Calculated properties

Crystal & Symmetry & Case & Method & Remark & Result \\
\hline
diamond (C) & - & vacancy–Ge defect pair (Vac_C–Ge_C), charge +1, spin 1/2, about C2h symmetry, nucleus: C with 4 C at 1.54 to 1.56 Å, 2.46 Å from the atom with the most spin, mean of 2 alike & r²SCAN on HSE06 geometries & in a test radical the isotropic part was over 25% off the all-electron value & isotropic ¹³C hyperfine coupling a 11.0 MHz; axial ¹³C hyperfine coupling b (A∥ = a + 2b) 2.48 MHz \\
interstitial oxygen near the HfO2/Ge(001) heterointerface & - & 1.1 Å into the Ge from interface 1, the upper (001) face of Ge against HfO2, bonded to 2 Ge at charge +2, bonded to 1 Ge + 1 Hf at charge -2, Fermi level at the VBM of Ge, against O2 molecules & r²SCAN & one site in one model; includes a wider rearrangement of the stack; its rebonding leaves an atom further out short of a bond; not converged with the cell's size; its depth differs with its charge; not checked against measurements & formation energy (charge -1) -1.46 eV; formation energy (charge -2) -1.18 eV \\
an extra K atom in amorphous Sc2O3 & - & charge +1, Fermi level at mid-gap, mean over cells' lowest sites & DD-PBE0 on r²SCAN geometries & not checked against measurements; a learned potential made the glass & solution energy (against a free K atom) -1.44 eV \\
α-Al2O3 (0001) (hydroxylated, bridging OH: 15.3 nm⁻²) & - & Cl atom (in Cl4W; bonded to W; accepting 2 H bonds from O; one of 4 alike) of the adsorbed product of the step O-H* + WCl5 → O-WCl4* + HCl, adsorbate coverage of 0.73 per nm² & PBEsol ΔSCF on r²SCAN+rVV10 geometries & not checked against measurements; the product may have lower forms & core-level Cl 2p3/2 binding-energy shift (relative to Cl bonded to H in gaseous HCl) -4.03 eV \\
bixbyite In2O3 & - & vacancy–Ga defect pair (Vac_In–Ga_In), 6-fold O-coordinated In site (mean distance 2.19 Å) and 6-fold O-coordinated In site (mean distance 2.19 Å), total magnetic moment 3 μB for q = +2 and 2 μB for q = +1 & HISS & the same atoms are lower as another defect; the host also self-traps holes; such barriers missed their lab check, and real ones can be far lower & classical capture barrier from the configuration-coordinate curves (hole capture at charge +1) 0.00 eV; Marcus capture barrier (hole capture at charge +1) 0.00 eV \\
H2* + I* → HI* + H* on Si-terminated HfSi(210) (axes b < c < a) & - & - & optB88-vdW//rev-vdW-DF2 & the same calculation in rev-vdW-DF2 missed its lab check & activation barrier from the separately adsorbed reactants 1.50 eV \\
NTa2 & No. 162 & chromium impurity atoms dissolved, element-rich limits at μi = μi(pure element) or where a vacancy formation energy reaches zero, other compounds neglected & optB86b-vdW on r²SCAN geometries & not checked against measurements & equilibrium activation energy of diffusion as an interstitial, from its most stable site (Ta-rich) 5.41 eV; equilibrium activation energy of diffusion as an interstitial, from its most stable site (N-rich) 6.96 eV \\
a parallel bilayer of H-WTe2 on ZrS2 in AbC AbA stacking & - & sites lettered from the bottom, anions in capitals, strained to a common lattice & optB86b-vdW & not checked against measurements; rough, as the gap is nearly or fully closed & valence band maximum relative to the vacuum above -4.917 eV; conduction band minimum relative to the vacuum above -4.941 eV \\
α-cristobalite SiO2(101) with 4.9 single silanols per nm² & - & reaction O-AlEt2* + H2O2 → O-AlEt(OOH)* + C2H6 (co-reactant's ligand exchange; following O-H* + AlEt3 → O-AlEt2* + C2H6; the grafted Al is bonded to one O and one OH of the surface), 1.63 nm² cell & transition-state theory on HSE06-D3(BJ)//r²SCAN+rVV10 & r2SCAN+rVV10 missed its lab check on barriers & log10 of the rate constant of crossing the barrier in s⁻¹ (from the adsorbed state, 300 °C) 6.5; log10 of the rate constant of crossing the barrier in s⁻¹ (from the adsorbed state, 400 °C) 7.4 \\
HfN & Fm-3m & interstitial Cl, Cl takes a site of N and pushes that atom out, under 1 bar each of HCl and H2, if no compound forms & PBEsol on rescaled r²SCAN geometries & not checked against measurements; the small cell strains the interstitial, raising its energy & log10 of the solubility in Cl atoms per host atom (100 °C) -118.7; log10 of the solubility in Cl atoms per host atom (400 °C) -68.0; log10 of the solubility in Cl atoms per host atom (800 °C) -44.4 \\
zircon-type HfO4Si & - & H–P defect pair (H_i–P_Si), charge -1, spin 1/2, about C1 symmetry, nucleus: O with 1 P at 1.73 Å and 2 Hf at 2.09 to 2.12 Å, 1.73 Å from the atom with the most spin & HSE06 & this charge is never the stable one & isotropic ¹⁷O hyperfine coupling a -74.6 MHz; axial ¹⁷O hyperfine coupling b (A∥ = a + 2b) -13.1 MHz; net spin on the atom (in its Voronoi cell) 0.090 electrons; net s spin on the atom (in its PAW sphere) 0.008 electrons; net p spin on the atom (in its PAW sphere) 0.059 electrons \\
diamond cubic Si & Fd-3m & Au on Si's site next to Se on Si's site, charge 0, spin 1/2, about Cs symmetry, nucleus: Si with 4 Si at 2.35 to 2.36 Å, 5.82 Å from the atom with the most spin, mean of 2 alike & HSE06 & sensitive to the k-mesh; the isotropic part lacks core polarization & isotropic ²⁹Si hyperfine coupling a -10.8 MHz; axial ²⁹Si hyperfine coupling b (A∥ = a + 2b) -1.94 MHz \\
wurtzite BeO & No. 186 & substitutional Mg impurity at the Be site, electrically neutral & HSE06 (partly with r²SCAN force constants) + T-matrix & not checked against measurements & lowest resonant phonon-scattering frequency (sharp or broad, from the scattering phase shifts) 6.8 THz \\
a-InGaO (In:Ga = 1:5) & - & In atom (neighbours O at 2.07, 2.09, 2.10, 2.11 and 2.33 Å; nearest metal Ga at 2.99 Å; 2.66 Å from the defect) at interstitial H (charge +1; as a hydroxyl; nearest metals Ga at 2.3 Å, In at 2.4 Å, Ga at 2.5 Å, In at 2.7 Å and Ga at 2.8 Å) & HSE06 on r²SCAN geometries & such values missed their lab check, which had only other elements; a learned potential made the glass & quadrupole coupling C_Q of ¹¹⁵In 231 MHz; field-gradient asymmetry η 0.32 \\
amorphous In-Ga-Zn oxide (In:Ga:Zn = 2:1:3) & - & O atom (of a hydroxyl; neighbours Zn at 2.10 Å (which has 4 O), In at 2.24 Å (6 O), In at 2.30 Å (6 O); H at 0.984 Å; 0.98 Å from the defect) at interstitial H (charge +1; as a hydroxyl; nearest metals Zn at 2.4 Å, Zn at 2.4 Å, In at 2.5 Å, In at 2.6 Å and In at 2.7 Å) & LAK ΔSCF on r²SCAN geometries & a learned potential made the glass; without the cell's charged background, about 0.2 eV higher per unit of positive charge & core-level O 1s binding-energy shift (relative to its element's mean in the defect-free film) 1.60 eV \\
polar orthorhombic (Pca21) HfO2 with Sr on 6.25% of the cation sites and Mo on 6.25% of the cation sites & - & stress-free, one quasi-random Hf28Sr2Mo2O64 cell, uniform polarization reversal through the tetragonal structure & HSE06 on r²SCAN+rVV10 geometries & - & calculated band gap (at the transition state) 3.50 eV \\
monoclinic (P21/c) ZrO2 with Al on 6.25% of the cation sites and W on 3.12% of the cation sites & - & stress-free, one quasi-random Zr29Al2WO64 cell & r²SCAN+rVV10 & not checked against measurements & energy relative to the polar Pca21 phase -27.8 meV per formula unit \\
AlH2Cp adsorbed on Al/Cu-terminated η2-CuAl(001) (axes b < c < a) & - & - & r²SCAN+rVV10//rev-vdW-DF2 & the same calculation in rev-vdW-DF2 missed its lab check on binding energies & harmonic free energy of adsorption at 10 Pa (200 °C) -1.03 eV; harmonic free energy of adsorption at 10 Pa (300 °C) -0.76 eV; harmonic free energy of adsorption at 10 Pa (400 °C) -0.49 eV \\
a-In–Ga–Zn–O with cation ratio In:Ga:Zn = 2:2:1 & - & O atom (neighbours Zn at 2.05 Å (which has 4 O), In at 2.14 Å (6 O), In at 2.15 Å (5 O), In at 2.18 Å (6 O)), pristine, quenched model 8, 1 eV broadening, energies calibrated against the measured ZnO peak & r²SCAN with a full core hole & not checked against measurements; a learned potential made the glass & peak cross-section of the O K-edge absorption (1st of 2 peaks) 0.87 Mb; peak cross-section of the O K-edge absorption (2nd of 2 peaks) 0.99 Mb \\
regular As-As bond near the Al2O3/As-terminated In0.5Ga0.5As(001) interface & - & 1.2 Å into the In0.5Ga0.5As from interface 2, the lower As-terminated (001) face of In0.5Ga0.5As against Al2O3, total charge 0, reaction: among the atoms of As-As + HF, a step that breaks As-H, As-As and Al-F and forms As-As, As-H, Al-O, Al-F, O-Al and Al-F & r²SCAN+rVV10 & one path at one site in one model; not checked against measurements & energy of the initial state relative to the neutral site alone and HF in the gas -1.09 eV; energy of the final state relative to the neutral site alone and HF in the gas -2.05 eV \\
CSi & No. 216 & N_C at the C core of the 90° Shockley partial dislocation, Burgers vector 1/6⟨112⟩, line along ⟨110⟩, glide plane (111), core structure: glide set, with the double-period reconstruction, one defect per 12.3 Å of line & HSE06 on r²SCAN geometries & the same calculation in r2SCAN missed its lab check in Si & binding energy to the dislocation (positive if they attract, charge +1) 0.48 eV \\
Be/Sn co-substituted wurtzite AlN with cation-site fractions of 16.7% Be and 16.7% Sn & - & fully relaxed, one Al32Be8Sn8N48 SQS, uniform switching through the layered hexagonal (P6_3/mmc) structure & HSE06 on r²SCAN+rVV10 geometries & - & calculated band gap (at the transition state) 2.19 eV \\
gaseous CCl2I & - & name: dichloroiodomethyl radical & binary-encounter-Bethe (BEB) theory on G0W0 levels//ωB97X-D3(BJ) & this method missed its lab check & peak total electron-impact ionization cross section 14.0 Å² \\
rhombohedral BaO3Ti & No. 160 & substitutional Ag impurity at the Ti site & G0W0@r²SCAN + r²SCAN relaxation energies & less sure for a partly filled d or f shell; the host's gap is unsure; not converged with the cell's size; not checked against measurements & transition level above valence band (-2/-3) 2.09 eV \\
a-In–Ga–Zn–O with cation ratio In:Ga:Zn = 3:1:1 & - & 10 O atoms (those within 4 Å of the defect) at an O vacancy (charge +2; the missing O was bonded to 3 In and 1 Zn; nearest metals Zn at 2.1 Å, In at 2.3 Å, In at 2.4 Å, In at 2.6 Å and Ga at 3.8 Å) & r²SCAN & not checked against measurements; a learned potential made the glass; without the cell's charged background, about 0.2 eV higher per unit of positive charge & mean initial-state O 1s binding-energy shift (relative to the same atoms without the defect) 0.35 eV \\
third intermediate in the aqueous cleavage of the Si-O bond of SiF3-OHf(OH)3 (a cluster model of a silicate of Hf) by water & - & 3 further explicit waters, in pure water, associative path; at this point: adduct & ωB97M-V/SMD//B3LYP-D4 & - & Si-O Wiberg bond order (bond to the leaving group) 0.48; intrinsic atomic orbital charge on the central Si 1.96 e; intrinsic atomic orbital charge on the leaving O -0.83 e \\
AlNi3 & No. 221 & L1_2 structure, uniaxial tension along [100], all other stress components relaxed & RPBE & past the first instability in PBEsol & true tensile stress (at 27.5% tensile strain) 31.0 GPa; true tensile stress (at 30% tensile strain) 32.0 GPa; true tensile stress (at 32.5% tensile strain) 32.5 GPa; true tensile stress (at 35% tensile strain) 32.5 GPa; true tensile stress (at 37.5% tensile strain) 32.0 GPa; true tensile stress (at 40% tensile strain) 31.2 GPa \\
the reaction SiH3CH3* → SiH2CH3* + H* on Si-terminated PtSi(011) (axes b < a < c) precovered with 3.8 CH3 per nm² & - & 1.58 nm² cell & harmonic transition-state theory on RPBE//rev-vdW-DF2 & - & log10 of the backward rate constant in s⁻¹ (300 °C, per site at unit coverages) -3.2; log10 of the reaction probability per collision from the gas (300 °C, if the layer doesn't block it) -11.8 \\
HF2⁻ attack on Si(SiH3)3–Cl (molecular model of silicon after a halogen etch) in water with rupture of the Si–Cl bond & - & plus 4 explicit H2O, etchant conc. 1 M, proceeding associatively & LC-ωPBE-D3(BJ)/SMD//B3LYP-D4 & this method missed its lab check & Gibbs energy of the reactant complex relative to the separated reactants (25 °C) 21.5 kJ/mol; Gibbs energy of the intermediate relative to the separated reactants (adduct, 25 °C) -6.1 kJ/mol; Gibbs energy of the product complex relative to the separated reactants (25 °C) -15.1 kJ/mol \\
wurtzite AlN & No. 186 & Si–Hf defect pair (Si_Al–Hf_Al), charge -1, spin 1/2, about Cs symmetry, nucleus: N with 3 Al at 1.86 to 1.89 Å and 1 Hf at 2.11 Å, 2.11 Å from the atom with the most spin, mean of 2 alike & HSE06 & - & principal ¹⁴N hyperfine value (smallest in size) 0.18 MHz; principal ¹⁴N hyperfine value (middle in size) 0.42 MHz; principal ¹⁴N hyperfine value (largest in size) 4.58 MHz; core-polarization part of the isotropic ¹⁴N hyperfine coupling -0.91 MHz \\
Ru/Si-terminated CsCl-type RuSi(110) precovered with 12.3 F per nm², with SiHCl3 adsorbed & - & in-plane cell area 0.97 nm² & r²SCAN+rVV10//rev-vdW-DF2 & the same calculation in rev-vdW-DF2 missed its lab check on clean surfaces; the surface itself rearranges; the layer rearranges into a lower form than its reference; may include a further rebuilding of the surface & adsorption energy (negative if bound) -0.49 eV \\
wet-etch step in which aqueous F⁻ breaks the Si-O bond of the SiGe cluster model Si(GeH3)3-OH & - & plus 3 explicit H2O, etchant conc. 1 M, proceeding associatively & r²SCAN-D4/SMD//B3LYP-D4 & this method missed its lab check; the change with temperature is unreliable & log10 of the Eyring rate per bond in s⁻¹ (80 °C, 1 mol/L of etchant) -0.5 \\